DFT results

At the r2SCAN+rVV10 level, O2 on a GaN(0001) slab with NH2 on three out of four top Ga atoms and NH3 on the others (adsorbed as the whole molecule, 0.95 per square nanometre) (remark: the slab has an unscreened polarization field) shows an E_def,surf of 0.00 eV, an adsorbate distortion energy of 0.00 eV, an interaction energy of the strained adsorbate and surface in the distortion/interaction analysis of -0.13 eV, a nonlocal correlation contribution to the adsorption energy (dispersion) of -0.08 eV, a ΔZPE_ads of 0.01 eV and a highest harmonic vibrational frequency of the adsorbate of 1615 cm⁻¹.
According to r2SCAN+rVV10, atomic H adsorbed on Ru(0001), with a full layer of H in fcc hollows (areal density of adsorbates: 0.99 nm⁻²) has an E_def,surf of 0.14 eV, an interaction energy of the strained adsorbate and surface in the distortion/interaction analysis of -2.24 eV, a nonlocal correlation contribution to the adsorption energy (dispersion) of -0.04 eV, a ΔZPE_ads of 0.19 eV and a highest harmonic vibrational frequency of the adsorbate of 2006 cm⁻¹.